{"formula": "Ge1 Mo1 Si1 Ta1 Ti2", "sg": "#6", "case": "2/2 superlattice", "xc": "LDA", "density of states within about 0.4 eV of the Fermi energy [states/eV per atom]": 0.709}